compound & case & method & remark & net Ru growth per cycle (200 °C) [atoms/nm²] \\
\hline
thermal ALD of Ru on Ru(10-15) using Ru(acac)3 and H2O & doses: 10 Pa for 2 s then 100 Pa for 10 s, with 5 s purges, acac: acetylacetonate & a mean-field microkinetic model on RPBE//rev-vdW-DF2 (worse than guessing on published processes) & this model missed its lab check; every site acts as a step edge in the model; the precursor already loosens a ligand as it lands; the model has no sink for the precursor's carbon, so any that stays limits growth; self-limited growth; not yet steady & 0.50 \\